Hf₂ZrSe₂Te₄ [P3m1, trigonal], uniaxially strained by +1.6% along [112̄0] by DFT (r2SCAN) → near-Fermi-level density of states (DOS, window half-width ≈ 0.2 eV) 0.139 states/eV per atom
Nb₃Mo₃SnGe [R3, rhombohedral] by r2SCAN+SOC → near-Fermi-level density of states (DOS, window half-width ≈ 0.2 eV) 0.381 states/eV per atom
Ta₂W₃CN₄ [P3m1, trigonal] by DFT (PBEsol) → near-Fermi-level density of states (DOS, window half-width ≈ 0.2 eV) 0.367 states/eV per atom, shear modulus (VRH average) 216.2 GPa, Young's modulus E in the Hill approximation 547.1 GPa, elastic modulus C11 683.4 GPa, elastic modulus C12 208.9 GPa, elastic modulus C13 228.5 GPa
CaAg₄P₂ [Cmmm, orthorhombic] by hybrid DFT (HSE06) → near-Fermi-level density of states (DOS, window half-width ≈ 0.2 eV) 0.191 states/eV per atom
SrZn₂GaSi [I4mm, tetragonal], uniaxially strained by +0.8% along [100] by DFT (r2SCAN) → near-Fermi-level density of states (DOS, window half-width ≈ 0.2 eV) 0.236 states/eV per atom, elastic strain energy 0.384 meV atom⁻¹, uniaxial stress (+ tensile, − compressive) 0.853 GPa
La₂LuO₃ [P3̄m1, trigonal] by WC → near-Fermi-level density of states (DOS, window half-width ≈ 0.2 eV) 0.457 states/eV per atom
CuSn₅ [Cmmm, orthorhombic] by BEEF-vdW → near-Fermi-level density of states (DOS, window half-width ≈ 0.2 eV) 0.519 states/eV per atom
Nb₂Pd₃ [Immm, orthorhombic], uniaxially strained by -3% along [010] by hybrid DFT (HSE06) → near-Fermi-level density of states (DOS, window half-width ≈ 0.2 eV) 0.550 states/eV per atom, elastic strain energy 7.092 meV atom⁻¹, uniaxial stress (+ tensile, − compressive) -4.824 GPa
ordered Sn₀.₅Si₀.₁₂₅Ge₀.₃₇₅ [Pmm2, orthorhombic], under +6.75% shear between [001] and [100] by DFT (r2SCAN) → near-Fermi-level density of states (DOS, window half-width ≈ 0.2 eV) 0.086 states/eV per atom, elastic strain energy 15.61 meV atom⁻¹, shear stress τ 2.632 GPa
MoAl₅ [P6̄2m, hexagonal] by MS1 → near-Fermi-level density of states (DOS, window half-width ≈ 0.2 eV) 0.559 states/eV per atom
BaPdBi₂ [Cmcm, orthorhombic] by DFT (PBEsol) → near-Fermi-level density of states (DOS, window half-width ≈ 0.2 eV) 0.347 states/eV per atom, shear modulus (VRH average) 20.20 GPa, Young's modulus E in the Hill approximation 54.00 GPa, Voigt-Reuss-Hill Poisson ratio ν_VRH 0.337, longitudinal sound velocity v_l (polycrystalline) 2.994 km/s, S-wave velocity of the polycrystalline material 1.486 km/s
ordered ScSb₀.₂As₀.₈ [Immm, orthorhombic] by DFT (r2SCAN) → near-Fermi-level density of states (DOS, window half-width ≈ 0.2 eV) 0.124 states/eV per atom